First-principles data

O-site F in amorphous In-Ga mixed oxide ([In]:[Ga] = 1:2), mean over 4 sites with 2 In + 1 Ga around the replaced O by HSE06 (remark: a learned potential made the glass; not checked against measurements) → Fermi level, counted upwards from the conduction band minimum, at which the ion takes two electrons and parts into a neutral O vacancy and a distant ion (charge +1) 0.28 eV
F on O's site in amorphous Ga-Zn oxide (Ga:Zn = 1:1), at an O site originally bonded to Ga at 1.83 Å, Ga at 1.84 Å, Zn at 1.98 Å by HISS (remark: a learned potential made the glass; not checked against measurements; one site in one model; includes a lasting rearrangement of the glass) → Fermi level, counted upwards from the conduction band minimum, at which the ion takes two electrons and parts into a neutral O vacancy and a distant ion (charge +1) -0.40 eV